compound  space group  system  theory  remark  result  measured
NiCoMo₂  I4/mmm  -  GGA-PBEsol  -  mean density of states in a window of roughly ±0.2 eV centred on EF 0.844 states/eV per atom; mean Fermi speed 3.763 10⁵ m/s; spin polarization near EF 16.25 %; GH 119.6 GPa; VRH Young's modulus 312.3 GPa; elastic stiffness c11 347.3 GPa  -
MnCrV₂  Fm3̄m  (110)-oriented surface, 6.1 Å film  HSE06 hybrid DFT  -  mean density of states in a window of roughly ±0.2 eV centred on EF 0.771 states/eV per atom  -
Ag₂Au₄Ca  I4/mmm  (101)-oriented surface, 12.8 Å film  HISS  -  mean density of states in a window of roughly ±0.2 eV centred on EF 0.242 states/eV per atom  -
Nb₁₁Ta  -  (001) thin film, about 15 Å thick, with W for the outermost Nb  GGA-PBEsol  -  mean density of states in a window of roughly ±0.2 eV centred on EF 1.477 states/eV per atom  -
Pd₅Se₂  C2/c  (001)-oriented surface, 13.6 Å film  r2SCAN meta-GGA  -  mean density of states in a window of roughly ±0.2 eV centred on EF 0.528 states/eV per atom  -
UNi2P2  I4/mmm  (100) surface, 3.7 Å film  GGA-PBEsol  -  mean density of states in a window of roughly ±0.2 eV centred on EF 1.685 states/eV per atom; spin polarization near EF 52.99 %; largest atomic spin magnetic moment 1.998 Bohr magnetons  -
InRh₂Hf₂  P4/mbm  (100)-oriented surface, 7.5 Å film  r2SCAN meta-GGA  doubtful  mean density of states in a window of roughly ±0.2 eV centred on EF 0.705 states/eV per atom  -
Sc₄C₂SbTe  P6̄m2  (112̄0)-oriented surface, 5.2 Å film  r2SCAN meta-GGA  -  mean density of states in a window of roughly ±0.2 eV centred on EF 0.427 states/eV per atom  -
La6SbTe3S2  C2/m  (010) surface, 6.5 Å film  GGA-PBEsol  -  mean density of states in a window of roughly ±0.2 eV centred on EF 0.527 states/eV per atom  -
RhVAs  -  (100) thin film, about 12 Å thick, with P for the outermost As  r2SCAN meta-GGA  -  mean density of states in a window of roughly ±0.2 eV centred on EF 0.687 states/eV per atom; spin polarization near EF 26.19 %; largest atomic spin magnetic moment 1.893 Bohr magnetons  -
UAsTe  P4/nmm  -  DFT-LDA  -  mean density of states in a window of roughly ±0.2 eV centred on EF 2.716 states/eV per atom; spin polarization near EF 85.76 %; largest atomic spin magnetic moment 1.926 Bohr magnetons  UAsTe (I4/mmm): ordered moment 1.29 μB (for U, neutron diffraction)
TiV4Pt5  P4/mmm  (110) surface, 7.6 Å film  r²SCAN+D3(BJ)  -  mean density of states in a window of roughly ±0.2 eV centred on EF 1.184 states/eV per atom  -
InNi₂Sc₂  P4/mbm  (100)-oriented surface, 3.5 Å film  GGA-PBEsol  doubtful  mean density of states in a window of roughly ±0.2 eV centred on EF 0.813 states/eV per atom  -
CuPd6AuSn4  P-3m1  (10-10) surface, 7.8 Å film  HSEsol  doubtful  mean density of states in a window of roughly ±0.2 eV centred on EF 0.345 states/eV per atom  -
CuFe₂Zr₃  P4/mmm  (101)-oriented surface, 8.9 Å film  r2SCAN meta-GGA  -  mean density of states in a window of roughly ±0.2 eV centred on EF 0.721 states/eV per atom  -
CrCo5Ga4  P4/mmm  (110) surface, 8.0 Å film  optPBE-vdW  -  mean density of states in a window of roughly ±0.2 eV centred on EF 0.891 states/eV per atom; spin polarization near EF 36.08 %; largest atomic spin magnetic moment 2.035 Bohr magnetons  -
Pd₂AsTe  P6̄m2  (112̄0)-oriented surface, 4.0 Å film  r²SCAN+SOC  doubtful  mean density of states in a window of roughly ±0.2 eV centred on EF 0.726 states/eV per atom  -
PtRu₃GeSi₃  P4mm  (110)-oriented surface, 6.3 Å film  r2SCAN meta-GGA  -  mean density of states in a window of roughly ±0.2 eV centred on EF 0.398 states/eV per atom  -
Y2Cu2Ga  Cmmm  (110) surface, 7.7 Å film  optPBE-vdW  -  mean density of states in a window of roughly ±0.2 eV centred on EF 0.746 states/eV per atom  -
Al₂Pt₄YMg  -  (112̄0) thin film, about 9 Å thick (on the ordered crystal's own axes)  GGA-PBEsol  -  mean density of states in a window of roughly ±0.2 eV centred on EF 0.446 states/eV per atom  -
Ga₂Cu₂Y  P4/nmm  (100)-oriented surface, 8.1 Å film  r²SCAN+SOC  doubtful  mean density of states in a window of roughly ±0.2 eV centred on EF 0.449 states/eV per atom  -
MoTaZr₂C₄  R3m  -  GGA-PBEsol  -  mean density of states in a window of roughly ±0.2 eV centred on EF 0.338 states/eV per atom; GH 194.5 GPa; VRH Young's modulus 476.9 GPa; elastic stiffness c11 531.1 GPa; elastic stiffness c12 150.4 GPa; elastic stiffness c13 184.2 GPa  -
NbTa₂TiC₄  P4mm  -  HSE06 hybrid DFT  -  mean density of states in a window of roughly ±0.2 eV centred on EF 0.285 states/eV per atom  -
CoFeTi₂Sb₂  I4̄2d  (110)-oriented surface, 4.1 Å film  WC  -  mean density of states in a window of roughly ±0.2 eV centred on EF 0.594 states/eV per atom; spin polarization near EF -21.16 %; largest atomic spin magnetic moment 0.837 Bohr magnetons  -